DFT-r2SCAN gives SrBaO<sub>2</sub> [P4/mmm] a calculated energy gap of 2.62 eV.
DFT-r2SCAN predicts that AgCuTi<sub>4</sub> [P4/mmm] (on the lattice of Ti4AuAg) has a calculated energy gap of 0.00 eV.
optB88-vdW predicts that Co2B [I4/mcm] (-0.8% biaxial strain in the (001) plane) has a calculated energy gap of 0.00 eV. Measurements on unstrained Co2B (I4/mcm) find a band gap of 0 eV (a metal, no gap).
DSH gives Li10N3Br [P-6m2] (+2% biaxial strain in the (0001) plane) a calculated energy gap of 3.07 eV.
DFT-HSE06 gives PtRu<sub>3</sub>La<sub>2</sub> [R-3m] a calculated energy gap of 0.00 eV.
HISS+SOC predicts that In2Sb2S3Te3 [R-3m] (on the lattice of Bi2Sb2S3Te3) has a calculated energy gap of 0.00 eV.
HISS+SOC gives Ca<sub>4</sub>GeS<sub>5</sub> [I4] a calculated energy gap of 3.26 eV.
DFT-r2SCAN predicts that PtMo [Pmma] (-2.4% biaxial strain in the (010) plane) has a calculated energy gap of 0.00 eV.
WC gives TiV2Si6 [C222] (on the lattice of TiNb2Si6) a calculated energy gap of 0.00 eV.
r²SCAN+SOC predicts that BiCa [P6<sub>3</sub>/mmc] has a calculated energy gap of 0.00 eV.
CAM-B3LYP gives TiSn<sub>2</sub>S<sub>2</sub>Se<sub>4</sub> [P-3m1] a calculated energy gap of 3.25 eV.
DFT (LDA) predicts that Ca4GeAs [P4/mmm] has a calculated energy gap of 0.00 eV.
HSE12s predicts that GeSi<sub>3</sub>C<sub>3</sub>Sn [Cm] (+1% biaxial strain in the (010) plane) has a calculated energy gap of 0.60 eV.
DFT-HSE06 gives InRbS<sub>2</sub> [I-4m2] (on the lattice of KInS2) a calculated energy gap of 2.89 eV.
DFT-HSE06 predicts that Be<sub>4</sub>CsP<sub>3</sub> [P4/mmm] has a calculated energy gap of 1.44 eV.
DFT-HSE06 predicts that InGa<sub>2</sub>Sc<sub>2</sub>N<sub>5</sub> [Immm] has a calculated energy gap of 2.42 eV.